Simulation summary

compound & symmetry & system & method & magnetic moment [μB per atom] & observed \\
\hline
Au$_{7}$Fe & I4/mmm & - & LDA & 0.0 & - \\
Mn$_{2}$InBiO$_{6}$ & R3 & - & PBE+U & 0.8 & - \\
Pr2CuO4 & I4/mmm & - & WC & 0.5 & - \\
TiNiAl2 & I4/mmm & +1.5% uniaxial strain along [001] & r2SCAN & 0.5 & - \\
Fe$_{2}$BiLaO$_{6}$ & R3 & (0001)-plane biaxial strain: +1.6%, cell clamped out of plane & r2SCAN & 1.0 & - \\
Ni$_{5}$Pt$_{2}$Fe$_{3}$ & C2/m & biaxial ε$_{∥}$ = +3%, (001) plane & LDA & 1.2 & - \\
CuGaO2 & P3m1 & - & LDA+U & 0.0 & - \\
FeCo & R-3m & - & PBE & 1.9 & FeCo (ordered CsCl type, Pm-3m): saturation moment per atom = 2.5 μB (298 K, atomically ordered, approximate value) \\